Computed values

According to r2SCAN, NiCoS4 (nickel cobalt sulfide) in #14 has an absolute value of eQV_zz/h at the cobalt nucleus of 23.4 MHz and a highest Co NQR frequency of 4.71 MHz.
At the r2SCAN level, ordered Sr0.5Ca0.5Mg in #123 shows an absolute value of eQV_zz/h at the calcium nucleus of 0.558 MHz, a highest Ca NQR frequency of 0.120 MHz, a principal component of the electric field gradient at the magnesium site of -0.08 ×10²¹ V/m², a ηQ(Mg) of 0.03, an absolute value of eQV_zz/h at the magnesium nucleus of 0.388 MHz and a highest Mg NQR frequency of 0.116 MHz.
At the r2SCAN level, SrYPd2Ga2 intermetallic in #164 shows an absolute value of eQV_zz/h at the gallium nucleus of 54.3 MHz and a highest Ga NQR frequency of 27.2 MHz.
At the r²SCAN+U level, scheelite CrHoO4 shows an absolute value of eQV_zz/h at the oxygen nucleus of 3.25 MHz and a highest O NQR frequency of 0.906 MHz.
According to r2SCAN, C6FeKLaN6 in #163 has an absolute value of eQV_zz/h at the lanthanum nucleus of 43.9 MHz, a highest La NQR frequency of 9.40 MHz, a principal component of the electric field gradient at the iron site of -0.32 ×10²¹ V/m², a ηQ(Fe) of 0.00, a principal component of the electric field gradient at the carbon site of -6.68 ×10²¹ V/m² and a ηQ(C) of 0.07.
At the r²SCAN+rVV10 level, TiBi in P4/nmm shows an absolute value of eQV_zz/h at the bismuth nucleus of 267 MHz and a highest Bi NQR frequency of 44.5 MHz.
According to r2SCAN, GePtSiSr in #63 has an absolute value of eQV_zz/h at the germanium nucleus of 32.6 MHz, a highest Ge NQR frequency of 5.36 MHz, a principal component of the electric field gradient at the silicon site of -2.56 ×10²¹ V/m² and a ηQ(Si) of 0.66.
At the r2SCAN level, Hf2CoNi intermetallic in #123 shows an absolute value of eQV_zz/h at the cobalt nucleus of 10.5 MHz, a highest Co NQR frequency of 2.24 MHz, a principal component of the electric field gradient at the nickel site of -0.48 ×10²¹ V/m², a ηQ(Ni) of 0.74, an absolute value of eQV_zz/h at the nickel nucleus of 1.87 MHz and a highest Ni NQR frequency of 1.01 MHz.
According to r²SCAN+rVV10, Ba2BiAlSe5 (barium bismuth aluminum selenide) in #36 has an absolute value of eQV_zz/h at the aluminum nucleus of 4.92 MHz and a highest Al NQR frequency of 1.43 MHz.
At the r²SCAN+rVV10 level, chalcopyrite CdSnAs2 in I-42d shows an absolute value of eQV_zz/h at the arsenic nucleus of 112 MHz and a highest As NQR frequency of 60.7 MHz.
At the r2SCAN level, Ta2Co3Zn2 intermetallic in #166 shows an absolute value of eQV_zz/h at the zinc nucleus of 9.33 MHz and a highest Zn NQR frequency of 2.80 MHz.
At the r2SCAN level, Y2CoNiGe4 (yttrium cobalt nickel germanide) in #38 shows an absolute value of eQV_zz/h at the nickel nucleus of 4.78 MHz and a highest Ni NQR frequency of 2.40 MHz.